Calculated properties

We ran r2SCAN on an In atom (bonded to 6 O; to 5 O without the defect; 2.69 Å from the defect) at interstitial H (charge +1; as a hydroxyl; nearest metals Zn at 2.4 Å, In at 2.7 Å, Zn at 2.9 Å, Ga at 3.0 Å and Zn at 3.0 Å) in amorphous phase of InGaZnO$_4$ (3 K/ps quench) (remark: not checked against measurements; a learned potential made the glass; includes a lasting rearrangement of the glass; without the cell's charged background, about 0.2 eV higher per unit of positive charge; with the core hole its sign may differ) and found that its initial-state In 1s binding-energy shift (relative to its element's mean in the defect-free film) is 0.34 eV and its initial-state In 1s binding-energy shift (relative to the same atom without the defect) is 0.15 eV.